- beta-Si₃N₄, Au at an interstitial site, charge -2, spin 1/2, about Cs symmetry, nucleus: N with 3 Si at 1.69 to 1.82 Å, 1.82 Å from the atom with the most spin, mean of 2 alike: HSE06 hybrid DFT (remark: this charge is never the stable one) ¹⁴N HFC principal value A_ii (lowest in magnitude) 23.9 MHz, ¹⁴N principal hyperfine coupling constant (middle by magnitude) 24.4 MHz, largest-magnitude principal component of the nitrogen-14 hyperfine interaction 29.5 MHz, core-polarization correction to the ¹⁴N Fermi-contact hyperfine coupling -0.93 MHz